amorphous InGaZnO4 of low density (5.53 g/cm³), O atom (bonded to 2 Ga and 1 Zn; 2.97 Å from the defect) at an O vacancy (charge 0; the missing O was bonded to 1 In, 2 Ga and 1 Zn; nearest metals Ga at 1.7 Å, Zn at 1.8 Å, In at 2.4 Å, Ga at 2.5 Å and Ga at 3.4 Å) by LAK on r²SCAN geometries (remark: such values missed their lab check; a learned potential made the glass) => quadrupole coupling C_Q of ¹⁷O 5.52 MHz